Calculated properties

With PBE, we obtain for a Pb-on-Ti substitution (Pb$_{\mathrm{Ti}}$) in a sheet of titanous chloride (doped with 12.5% lead) a height between the outermost atoms of 2.950 Å, a mean distance from the doped site to its 6 nearest neighbours of 2.833 Å and a change in area per atom of 6.775 %.
Calculations on a P-on-S substitution (P$_{\mathrm{S}}$) (site 3 of 3) in ordered WS$_{1.5}$Se$_{0.5}$ [P3m1, no. 156] (1 out of 12) with PBE+D3(BJ) yield a substitution energy of 1.71 eV.
Calculations on the (11-20) surface of RhCu [P-6m2, no. 187] (4.0 Å slab) with PBEsol yield a density of states within about 0.2 eV of the Fermi level of 1.373 states/eV per atom.
Calculations on a neutral S monovacancy (V$_{\mathrm{S}}$) in B$_2$CS [R3m, no. 160] (supercell size: 28 atoms, reference: pure elements) with BLYP (remark: doubtful: it includes the strain energy of another functional's geometry) yield a formation energy of 1.32 eV.
With PBE, we obtain for the (110) surface of HfGeTe$_4$ [Cmc2$_1$, no. 36] (11.5 Å slab) a theoretical smallest direct gap of 0.587 eV.
With r2SCAN+D3(BJ), we obtain for ordered ThSe$_{1.5}$S$_{1.5}$ [Pm, no. 6] a hole mass (harmonic mean over directions) of 1.129 m_e, a shear modulus (Hill average) of 16.88 GPa, a Young's modulus (Hill average) of 43.10 GPa, an energy of mixing from ThSe3 and ThS3 in the P21/m structure of 12.65 meV/atom and a Poisson's ratio (Hill average) of 0.276.
With LDA, we obtain for the (110) surface of B1 scandium monosulphide (5.5 Å slab) a work function of 3.23 eV.
With PBEsol, we obtain for Mg3Si2GeN6 [P31m] a volume of 11.2 Å³/atom.
Calculations on Na$_2$TaNbO$_6$ [R3, no. 146] with PBEsol yield a mean electron effective mass of 0.58 m_e.
With LDA, we obtain for a (010) surface slab of Ca$_2$AgSi (film thickness ~8 Å, plane indexed on the ordered lattice, Cd replacing the outermost Ag atoms) a density of states within about 0.2 eV of the Fermi level of 0.608 states/eV per atom.
With SevenNet-l3i5 (machine-learned potential), we obtain for a neutral Na-on-Bi antisite defect (Na$_{\mathrm{Bi}}$) in sodium bismuth disulfide [R-3m, no. 166] (supercell size: 28 atoms, reference: pure elements) a formation energy of -0.07 eV.
With LDA, we obtain for a neutral Br monovacancy (V$_{\mathrm{Br}}$) (site 2 of 3) in MgGe$_2$Br$_6$ [P-3m1, no. 164] (36-site supercell) (remark: doubtful: the moment doesn't fit the electron count, so bands are partly filled on this k-mesh) a net spin moment of the cell of 0.778 μB and a largest spin moment on one atom of 0.214 μB.